First-principles data

| crystal | space group | theory | phonon-limited resistivity at 300 K along the best direction in r2SCAN [μΩ cm] | ratio of the highest to the lowest resistivity by direction in r2SCAN | phonon-limited resistivity at 77 K by Ziman's formula in r2SCAN [μΩ cm] | rise of the phonon-limited resistivity with temperature at 300 K in r2SCAN [% per K] | Drude lifetime of the electrons at 300 K in r2SCAN [fs] | plasma energy in r2SCAN [eV] |
|---|---|---|---|---|---|---|---|---|
| Zn₂PtPd | P4/mmm | r²SCAN | 2.64 | 1.64 | 0.67 | 0.351 | 25.6 | 7.31 |